r²SCAN predicts that Zn at the Σ9 (114)[1-10] symmetric tilt grain boundary in bcc W (substituting for W 2.1 Å from the boundary plane, one solute atom per 0.85 nm²) (remark: this method missed its lab check) has a ΔE_seg (bulk W substitutional reference, negative = exothermic segregation) of -0.21 eV.